Simulation summary

Formula	Space group	Case	Method	Remark	Result	lab value
monoclinic lead manganese tungstate (Pb₂MnWO₆)	#12	↑↑↓	BEEF-vdW	-	largest on-site spin moment 4.411 μ_B; E − E(FM start) -18.72 meV per Mn atom	-
LaRuAl	C2/m	-	PBEsol	-	near-Fermi-level density of states (DOS, window half-width ≈ 0.2 eV) 0.651 states/eV per atom; GH 33.97 GPa; Hill-averaged Young's modulus 89.00 GPa; Voigt-Reuss-Hill Poisson ratio ν_VRH 0.310; longitudinal wave speed cL in a polycrystal 4.217 km s⁻¹; vt (polycrystal) 2.213 km s⁻¹	-
tetragonal Ta₇Fe	#139	-	vdW-DF2	-	near-Fermi-level density of states (DOS, window half-width ≈ 0.2 eV) 1.021 states/eV per atom	-
tetragonal Mn₂Rh₅Cu	#139	at 4 GPa	PBEsol	not the ground state	net magnetic moment μ 0.00 μB per atom	-
orthorhombic Zn₂Cd₂SSeTe₂	#38	biaxial ε∥ = -0.8%, (001) plane	HSE06@PBE	-	theoretical VBM–CBM gap 1.31 eV	-
hexagonal Zn₄InGaO₇	#194	-	RS-DDH	-	theoretical VBM–CBM gap 3.13 eV	Zn4InGaO7 (amorphous): optical gap = 2.85 eV (298 K, nominal target composition, film Zn content differs, Tauc plot)
hexagonal Mg₄IrPdIn₂	#187	-	r²SCAN	-	C33 120.5 GPa; C44 23.09 GPa; Voigt-Reuss-Hill Poisson ratio ν_VRH 0.344; longitudinal wave speed cL in a polycrystal 4.304 km s⁻¹; vt (polycrystal) 2.099 km s⁻¹; Debye characteristic temperature from elastic data 260.7 K	-
magnesia (MgO)	-	-	PBEsol	-	theoretical VBM–CBM gap 4.65 eV	band gap = 7.77 eV
orthorhombic V₃Co₄Ge₂Si₂	#71	-	HISS	-	mean atomic volume 11.9 A^3/atom	-
Al6Te2Se3S	P3m1	+1% biaxial strain in the (0001) plane	r2SCAN+D3(BJ)	-	me* 0.43 m₀	-
triclinic C₉H₇P₃	#2	biaxial ε∥ = -1%, (001) plane	HSE06+D3	-	mean atomic volume 13.9 A^3/atom	-
rhombohedral Li₄Co₃IrTe₈	#166	-	r2SCAN+rVV10	-	formation enthalpy -0.30 eV per atom	-
rhombohedral La₂Rh₃Ag	#166	-	HSE06	-	mean atomic volume 19.4 A^3/atom	-
Hg2Cd6S7Se	P3m1	+1% biaxial strain in the (11-20) plane	PET-OMAD-S (machine-learned potential)	-	mean atomic volume 25.5 A^3/atom	-
rhombohedral RbNa₂Li₃P₂	#166	-	PBEsol	-	reciprocal of the direction-averaged inverse hole effective mass 0.784 m₀; GH 13.39 GPa; Hill-averaged Young's modulus 33.47 GPa; C11 32.76 GPa; C12 14.42 GPa	-
rhombohedral Se₇O₆F₃₀	#148	-	r²SCAN	-	me* 1.79 m₀	-
monoclinic C₂HgN₂Se₂	#12	at 0.5 GPa	rev-vdW-DF2	-	theoretical VBM–CBM gap 1.58 eV	-
orthorhombic RbLi₂BrCl₂	#71	+1.6% uniaxial strain parallel to [010]	HSE06	-	mean atomic volume 25.0 A^3/atom	-
BaBi2	Fd-3m	-	BEEF-vdW	-	theoretical VBM–CBM gap 0.00 eV	-
monoclinic PbCd₂SnSe₄	#5	-	LDA	doubtful: it includes the strain energy of another functional's geometry	energy relative to the Pmmm ordering -23.42 meV/atom	-
orthorhombic Na₂Ga₂SeTe₃	#42	biaxial ε∥ = +1.2%, (010) plane	SevenNet-l3i5 (machine-learned potential)	-	mean atomic volume 28.7 A^3/atom	-
Bi2O2Te	I4/mmm	-	HSE06	-	theoretical VBM–CBM gap 0.36 eV	-
cubic Mg₆MnO₈	#225	-	vdW-DF2	doubtful	me* 3.20 m₀	-
Na6Si2O7	P2/c	on the lattice of Ag6Si2O7	evGW0@r2SCAN	-	theoretical minimum direct band gap 6.331 eV	-